Calculated properties

[r2SCAN+rVV10] clean Mo(110) surface, reaction MoF6 → MoF4* + F* + F* at a full inhibitor layer of pyridine (bound by pyridine → C5H4N* + ½ H2; 4.6 per nm²), less one molecule per cell,, A = 1.54 nm² per cell (remark: an unconfirmed saddle; the inhibitors move aside, over an unknown barrier): reacting Mo-F distance at the transition state, shortest of 3 = 2.15 Å, TS Mo–F distance (reacting, longest of 3) = 2.86 Å, reacting Mo···Mo separation at the saddle point = 3.23 Å